Rh(cod)Cp/purge/H2/purge cycle for thermal ALD of Rh on Rh(211), doses: 10 Pa for 2 s then 100 Pa for 10 s, with 5 s purges, cod: 1,5-cyclooctadiene | a mean-field microkinetic model on RPBE//rev-vdW-DF2 (worse than guessing on published processes) (remark: this model missed its lab check; every site acts as a step edge in the model; the precursor already loosens a ligand as it lands; the model has no sink for the precursor's carbon, so any that stays limits growth; no growth of Rh; that may be false, as this functional puts deposition too far uphill) | net GPC (Rh, 100 °C): 0.00 atoms/nm² | net GPC (Rh, 200 °C): 0.00 atoms/nm² | net GPC (Rh, 300 °C): 0.00 atoms/nm² | net GPC (Rh, 400 °C): 0.0064 atoms/nm²